Computed values

At the r2SCAN+U level, KCa₂CeBr₈ (P2/m) shows a net magnetic moment of 0.1 μB/atom.
According to r2SCAN+U shifted to the HSE06 gap, CaNiPt₃O₈ (R3̄m) has a refractive index at long wavelengths of 2.19, an electronic permittivity of 4.81, a refractive index at 589 nm of 2.27, a birefringence at long wavelengths of 0.316, a birefringence at 589 nm of 0.357 and a Abbe number of 21.
According to hybrid DFT (HSE06), Na2NbPN4 (I-4) has a calculated band gap of 3.6 eV.
According to hybrid DFT (HSE06), AcOAt (P4/nmm) has a calculated band gap of 4.1 eV.
According to r2SCAN+U, Bi₂NpO₆ (Pnnm) has a calculated least direct gap of 2.26 eV and a calculated band gap with spin-orbit coupling of 1.83 eV.
According to r2SCAN+rVV10, Y₇C₂NI₁₂ (P1̄) has a nearest neighbours (C–C) of 1.42 Å, a nearest neighbours (Y–N) of 2.16 Å, a nearest neighbours (Y–C) of 2.21 Å and a nearest neighbours (Y–I) of 2.96 Å.
At the DFT (r2SCAN) level, KPdCmO₃ (C2/m) shows a distance to the next valence band of its spin of 0.06 eV.
At the r2SCAN+rVV10 level, sulfur (S) (P3₂21) shows an electrons per atom (filled shells, S 3p) of 4.1 and a band centre from the valence band top (filled shells, S 3p) of -3.47 eV.